Formula & Symmetry & experiment & Theory & Remark & Result \\
\hline
tetragonal PtCr & P4/mmm & PtCr (CuAu (L1_0) type, P4/mmm): ordered moment 2.24 μB (for Cr, 298 K, neutron diffraction) & PBEsol & not the ground state & D(E) averaged from about 0.2 eV below to about 0.2 eV above E_F 1.055 states/eV per atom; average v_F 3.679 10⁵ m/s; DOS spin polarization near E_F 33.79 %; largest atomic spin magnetic moment 0.830 μB \\
orthorhombic AlZn₃Zr₂ & Pmm2 & - & r2SCAN & - & D(E) averaged from about 0.2 eV below to about 0.2 eV above E_F 0.484 states/eV per atom \\